{"compound": "cubic barium zirconium oxide", "space_group": "Pm3̄m", "system": "[110]–[001] shear strain: +3%", "method": "r2SCAN", "ε(0)": 55.3, "experiment": "unstrained BaZrO3 (Pm-3m): static permittivity = 40 (ceramic, at 7 GHz)"}
{"compound": "La₂Ga₂O₂Se₃S", "space_group": "Pmc2₁", "method": "r2SCAN", "ε(0)": 21.7}
{"compound": "SrClBr", "space_group": "R-3m", "system": "+1% biaxial strain in the (11-20) plane, other dimensions held", "method": "r2SCAN", "ε(0)": 8.1}
{"compound": "CaAl₂Se₄", "space_group": "Cccm", "method": "PBEsol", "ε(0)": 11.6}
{"compound": "Ba2SrO3", "space_group": "Immm", "system": "-1.5% uniaxial strain along [010]", "method": "r2SCAN", "ε(0)": 41.0}
{"compound": "BaPtSe₆", "space_group": "P1̄", "method": "PBEsol", "remark": "doubtful", "ε(0)": 19.8}
{"compound": "R-niobia", "method": "r2SCAN", "ε(0)": 21.6, "experiment": "Nb2O5 (amorphous): static permittivity = 41.4 (ac value)"}
{"compound": "Sr₂AsBr", "space_group": "C2/m", "method": "r2SCAN", "ε(0)": 11.6}
{"compound": "Cs₂CuAuO₄", "space_group": "Amm2", "method": "PBEsol", "remark": "doubtful", "ε(0)": 7.2}
{"compound": "Cs₂LaLuS₄", "space_group": "P3̄m1", "method": "r2SCAN+D3(BJ)-ATM", "ε(0)": 11.9}
{"compound": "Na₄AuBr₂Cl", "space_group": "P2/m", "method": "r2SCAN+D4", "ε(0)": 6.7}
{"compound": "Cs2SiP2", "space_group": "Ibam", "system": "on the lattice of Cs2GeP2", "method": "PBEsol", "ε(0)": 11.2}